DFT results

1. amorphous InGaZnO4 of low density (5.24 g/cm³), O atom (neighbours Ga at 1.85 Å (which has 5 O), Zn at 1.85 Å (4 O), In at 2.11 Å (5 O)), defect-free, quenched sample 7, 1 eV broadening, energy scale calibrated to ZnO's measured peak: r²SCAN with a full core hole (remark: not checked against measurements; a learned potential made the glass) peak cross-section of the O K-edge absorption (1st of 3 peaks) 1.41 Mb, peak cross-section of the O K-edge absorption (2nd of 3 peaks) 0.35 Mb, peak cross-section of the O K-edge absorption (3rd of 3 peaks) 0.34 Mb